Computed values

Within GW (G₀W₀@PBEsol), α-sodium aluminate [R-3m, no. 166] is found to have a computed E_g^dir of 7.366 eV.
Within CHGNet 0.3.0 (machine-learned potential), YBaCuFeO5 [P4mm] (-2.4% biaxial strain in the (001) plane) is found to have an average volume per atom of 13.4 Å3/atom.
Within DFT (PBE), Pb2HfSnO6 [P4/mmm] is found to have a ΔH_f of -1.87 eV/atom.
Within DFT (PBEsol), rhombohedral GaAlP2 [R3m, no. 160] (applied [0001]–[1-100] shear of +2.4%) is found to have an avg. NN distance r_NN of 2.293 Å, a shortest Al nearest-neighbour distance of 2.373 Å and a longest Al–X distance (X = first-shell neighbor) of 2.508 Å.
Within DFT (PBE), orthorhombic TiV2NbO8 [Pmmm, no. 47] is found to have a ΔH_f of -2.58 eV/atom.
cubic GeSnO3 [Pm-3m, no. 221] was studied in DFT (PBEsol), where its computed energy band gap equals 1.74 eV.
Within r2SCAN meta-GGA, perovskite potassium magnesium hydride ((001) plane strained biaxially by +1.5%, remaining dimensions unchanged) is found to have a computed energy band gap of 3.08 eV.
Within rSCAN, Cd4Se3S [Pm-3m] is found to have a computed energy band gap of 0.00 eV.